PbCuTiH6 [#216] / AM05 (remark: doubtful: it includes the strain energy of another functional's geometry) / heat of formation: 0.28 eV per atom
Pt3AgGa2 [P4/mmm] / optB88-vdW (remark: doubtful: it includes the strain energy of another functional's geometry) / heat of formation: -0.34 eV per atom
Ag12Ga3Sn [#123] / PBEsol / heat of formation: -0.03 eV per atom
Hg2Mg3S4Se [#119] / LAK (remark: doubtful: it includes the strain energy of another functional's geometry) / heat of formation: -0.98 eV per atom
CuV3O8 [#12] / LDA (remark: doubtful: it includes the strain energy of another functional's geometry) / heat of formation: -2.28 eV per atom
LaMnAl6 [P4/mmm], spins ferromagnetic / r2SCAN / heat of formation: -0.27 eV per atom
CdGeAl2O5 [#156] / RPA@r2SCAN / heat of formation: -2.03 eV per atom
PtCuGaMg [#216] / PBEsol / heat of formation: -0.47 eV per atom
In5AlP5Bi [#156] / PET-OMAD-S (machine-learned potential) / heat of formation: -0.16 eV per atom
Nb2Al [#139] / LDA (remark: doubtful: it includes the strain energy of another functional's geometry) / heat of formation: -0.14 eV per atom
SrPdSb2O6 [#146] / r2SCAN / heat of formation: -1.37 eV per atom
CdBiSeS [#160] / HSE06 (remark: doubtful: it includes the strain energy of another functional's geometry) / heat of formation: -0.27 eV per atom